1. MoO$_{2}$Cl$_{2}$* on Mo$_{3}$Si(110) (Si-terminated) with 14.8 H per nm² pre-adsorbed, slab cell with a surface area of 1.35 nm²: optB88-vdW//rev-vdW-DF2 (remark: the same calculation in rev-vdW-DF2 missed its lab check on clean surfaces; the layer rearranges into a higher form than its reference, and a lower one may exist; an adsorbed state may be short-lived) adsorption energy (negative values indicate binding) -2.24 eV